With r2SCAN+rVV10, we obtain for the reaction C2H5* → C2H5(g) (desorption of a radical) at a surface As atom on otherwise clean AlAs(001)-c(4×4)β (a neighbouring As bears nothing, the dimer is the middle one of its block, 1.28 nm² cell) (remark: not checked against measurements) an E_des of 1.20 eV.

Calculations on the reaction C2H5* → C2H5(g) (desorption of a radical) at a surface In atom on otherwise clean InSb(110) (a neighbouring Sb bears nothing, 1.80 nm² cell) with RPBE//r2SCAN+rVV10 (remark: not checked against measurements) yield an E_des of 0.64 eV.